Calculated properties

(001) silicon with a Si₄O₅N₂ overlayer, Si dangling bond (backed by three Si, a centre of the Pb family) with added S near the interface, d_int = 0.9 Å (in Si, from interface #1) | HISS (remark: one site in one model; shallow levels aren't counted; a lower structure may be missing; the passivant also bonds to other atoms; a nearby site is lower; a lower state of another sort isn't counted; includes a wider rearrangement of the stack) | equilibrium charge state at EF = E_VBM of Si: 1 e | defect charge state with the Fermi level at the Si conduction band edge: -1 e
Si dangling bond (backed by two Si and one O) near the interface of SiO2 on Si(001) under 1.5% biaxial compression, d_int = 0.8 Å (in Si, from interface #2) | HISS (remark: one site in one model; shallow levels aren't counted) | equilibrium charge state at EF = E_VBM of Si: 1 e | defect charge state with the Fermi level at the Si conduction band edge: 0.00 e